DFT results

r²SCAN+rVV10 run on silanol-terminated SiO2(101) in the α-cristobalite structure, α_OH = 4.9 OH/nm² (single silanols only), reaction O-Fe(iPr-amd)* + H2O + H2O → O-Fe(OH)* + HiPr-amd + H2O (co-reactant's ligand exchange; following O-H* + Fe(iPr-amd)2 → O-Fe(iPr-amd)* + HiPr-amd; the grafted Fe is bonded to one O and one OH of the surface; iPr-amd = N,N'-diisopropylacetamidinato), 1.63 nm² surface cell finished: TS bond length of the longer of the two Fe–N bonds that are cleaved = 2.33 Å, lower bound on the imaginary frequency of the transition state = 1003 cm-1